Computed values

1. In7Te10 (space group R32), conduction electrons: HSE06 hybrid DFT thermopower S with 1e+18 carriers/cm³ at room temperature -449 μV K⁻¹, thermopower S with 1e+19 carriers/cm³ at room temperature -288 μV K⁻¹, thermopower S with 1e+20 carriers/cm³ at room temperature -184 μV K⁻¹, thermopower S with 1e+21 carriers/cm³ at room temperature -50 μV K⁻¹
2. orthorhombic YMnO3, at 600 K: r2SCAN+U κL along a in a single 100 nm grain 2.4 W m-1 K-1, b-axis lattice thermal conductivity of a single 100 nm grain 3.3 W m-1 K-1, κL ∥ c (within one 100 nm grain) 2.7 W m-1 K-1